Computed values

bare Cu(111) surface, reaction HfCl4 → HfCl3* + Cl* at a full inhibitor layer of isopropanol (bound by iPrOH → C3H7O* + ½ H2; 3.4 per nm²), 1.48 nm² cell, gas at 10 Pa by transition-state theory on r²SCAN+rVV10 (remark: not checked against measurements; from a constrained structure, not a true saddle; includes a rearrangement of the surface; the inhibitors move aside, over an unknown barrier; the top may be a constrained point on the way into the layer; with estimated vibrations) -> log10(A / s⁻¹) for the reaction from the adsorbed state at 250 °C 13.1, log10 of the rate constant from the adsorbed state in s⁻¹ at 250 °C 11.0